crystal	space group	system	method	remark	formation energy E_f [eV]
GaInP2	Cm	neutral P self-interstitial, relative to the pure elements, supercell of 36 atoms	DFT-LDA	doubtful: it includes the strain energy of another functional's geometry	2.05
Ga2InAu2	P6_3/mmc	neutral vacancy on the Au sublattice, relative to the pure elements, supercell of 30 atoms	r2SCAN meta-GGA	-	1.43
SnGe5Si2	P3m1	neutral vacancy on the Ge sublattice (next to 4 Si), relative to the pure elements, supercell of 32 atoms	r2SCAN meta-GGA	-	2.75
MoN	P6_3/mmc	neutral vacancy on the Mo sublattice (site 1 of 2), -1% biaxial (0001) strain, 32-atom supercell, Mo-rich conditions	GGA-PBE	-	0.89
Pd2BaAs2	P2/m	neutral vacancy on the Pd sublattice, relative to the pure elements, supercell of 30 atoms	rSCAN	doubtful: it includes the strain energy of another functional's geometry	0.72
Al2Cu	P-3m1	neutral O interstitial, 27-atom cell, Al-rich	GGA-PBEsol	doubtful	-3.25
NbTaK2O6	P4/mmm	neutral vacancy on the K sublattice, relative to the pure elements, supercell of 30 atoms	GGA-PBE	-	4.17
Ga4AsPSb2	Pm	neutral P self-interstitial, relative to the pure elements, supercell of 32 atoms	r2SCAN+D4	doubtful: it includes the strain energy of another functional's geometry	2.04
LuNi2B2C	I4/mmm	neutral B vacancy, 30-atom cell, from the pure elements	GGA-PBE	doubtful: it includes the strain energy of another functional's geometry	1.51
Ga3P2As	P1	neutral vacancy on the P sublattice (site 1 of 4), relative to the pure elements, supercell of 24 atoms	PBE+D3(BJ)	doubtful: it includes the strain energy of another functional's geometry	2.69
Ni3PtTi4Si4	Pm	neutral vacancy on the Si sublattice (site 1 of 4), relative to the pure elements, supercell of 24 atoms	PET-OMat-S (machine-learned potential)	-	3.38
Pd3PtSiGe3	Pm	neutral vacancy on the Si sublattice, relative to the pure elements, supercell of 32 atoms	PET-OMAD-S (machine-learned potential)	-	1.53
AlGa2As3	P1	neutral Ga-on-Al antisite defect (site 1 of 2), relative to the pure elements, supercell of 24 atoms	DFT-LDA	doubtful: it includes the strain energy of another functional's geometry	0.34
beta-Ge3N4	P63/m	neutral N vacancy (site 2 of 2), 28-atom cell, N-rich	PET-OMat-S+D3(BJ) (machine-learned potential)	-	2.59
hexagonal Ta5Si3	-	neutral vacancy on the Ta sublattice (8-fold site), supercell of 32 atoms, under tantalum-rich conditions	GGA-PBEsol	-	1.94
MoTiBa2O6	P4/mmm	neutral Ti-on-Ba antisite defect, relative to the pure elements, supercell of 30 atoms	DFT-LDA	doubtful: it includes the strain energy of another functional's geometry	4.12